First-principles data

NaCo2As2 in I4/mmm | a learned potential, on slabs that it relaxed and DFT didn't | average surface energy of the equilibrium crystal shape from slabs relaxed with a machine-learned potential rather than DFT: 0.82 J m⁻² | Wulff area fraction of the main facet family from slabs relaxed with a machine-learning potential but not with DFT: 36 % | flatness of the Wulff construction from slabs optimized with a machine-learned interatomic potential and not with DFT: 2.49 | equilibrium morphology elongation (slabs optimised with an ML potential, not with DFT): 1 | sphericity of the equilibrium crystal shape from slabs relaxed with a machine-learning potential rather than DFT: 0.83
LiYF4 in I41/a | a learned potential, on slabs that it relaxed and DFT didn't | average surface energy of the equilibrium crystal shape from slabs relaxed with a machine-learned potential rather than DFT: 0.71 J m⁻² | Wulff area fraction of the main facet family from slabs relaxed with a machine-learning potential but not with DFT: 57 % | flatness of the Wulff construction from slabs optimized with a machine-learned interatomic potential and not with DFT: 1 | equilibrium morphology elongation (slabs optimised with an ML potential, not with DFT): 1.13 | sphericity of the equilibrium crystal shape from slabs relaxed with a machine-learning potential rather than DFT: 0.93
CsTi3Sb3 in C2/m | a learned potential, on slabs that it relaxed and DFT didn't | average surface energy of the equilibrium crystal shape from slabs relaxed with a machine-learned potential rather than DFT: 0.34 J m⁻² | Wulff area fraction of the main facet family from slabs relaxed with a machine-learning potential but not with DFT: 73 % | flatness of the Wulff construction from slabs optimized with a machine-learned interatomic potential and not with DFT: 4.89 | equilibrium morphology elongation (slabs optimised with an ML potential, not with DFT): 1.06 | sphericity of the equilibrium crystal shape from slabs relaxed with a machine-learning potential rather than DFT: 0.61
CrSb2O6 in C2/c | a learned potential, on slabs that it relaxed and DFT didn't | average surface energy of the equilibrium crystal shape from slabs relaxed with a machine-learned potential rather than DFT: 1.40 J m⁻² | Wulff area fraction of the main facet family from slabs relaxed with a machine-learning potential but not with DFT: 34 % | flatness of the Wulff construction from slabs optimized with a machine-learned interatomic potential and not with DFT: 1.45 | equilibrium morphology elongation (slabs optimised with an ML potential, not with DFT): 1.12 | sphericity of the equilibrium crystal shape from slabs relaxed with a machine-learning potential rather than DFT: 0.90
LiY2I3 in I4/mmm, face: (0 0 1) | a learned potential, on slabs that it relaxed and DFT didn't | average surface energy of the equilibrium crystal shape from slabs relaxed with a machine-learned potential rather than DFT: 0.26 J m⁻² | Wulff area fraction of the main facet family from slabs relaxed with a machine-learning potential but not with DFT: 64 % | flatness of the Wulff construction from slabs optimized with a machine-learned interatomic potential and not with DFT: 3.74 | equilibrium morphology elongation (slabs optimised with an ML potential, not with DFT): 1 | sphericity of the equilibrium crystal shape from slabs relaxed with a machine-learning potential rather than DFT: 0.70 | area fraction of {001} facets in the Wulff shape (MLIP-relaxed slabs, no DFT relaxation): 64 %
Li7Ru6O18 in C2/m | a learned potential, on slabs that it relaxed and DFT didn't | average surface energy of the equilibrium crystal shape from slabs relaxed with a machine-learned potential rather than DFT: 0.76 J m⁻² | Wulff area fraction of the main facet family from slabs relaxed with a machine-learning potential but not with DFT: 30 % | flatness of the Wulff construction from slabs optimized with a machine-learned interatomic potential and not with DFT: 1.66 | equilibrium morphology elongation (slabs optimised with an ML potential, not with DFT): 1.22 | sphericity of the equilibrium crystal shape from slabs relaxed with a machine-learning potential rather than DFT: 0.88
Sr2CaWO6 in P21/c | a learned potential, on slabs that it relaxed and DFT didn't | average surface energy of the equilibrium crystal shape from slabs relaxed with a machine-learned potential rather than DFT: 1.28 J m⁻² | Wulff area fraction of the main facet family from slabs relaxed with a machine-learning potential but not with DFT: 21 % | flatness of the Wulff construction from slabs optimized with a machine-learned interatomic potential and not with DFT: 1.02 | equilibrium morphology elongation (slabs optimised with an ML potential, not with DFT): 1.01 | sphericity of the equilibrium crystal shape from slabs relaxed with a machine-learning potential rather than DFT: 0.96
K2MgSnSe4 in I-42m | a learned potential, on slabs that it relaxed and DFT didn't | average surface energy of the equilibrium crystal shape from slabs relaxed with a machine-learned potential rather than DFT: 0.39 J m⁻² | Wulff area fraction of the main facet family from slabs relaxed with a machine-learning potential but not with DFT: 46 % | flatness of the Wulff construction from slabs optimized with a machine-learned interatomic potential and not with DFT: 1 | equilibrium morphology elongation (slabs optimised with an ML potential, not with DFT): 2.09 | sphericity of the equilibrium crystal shape from slabs relaxed with a machine-learning potential rather than DFT: 0.87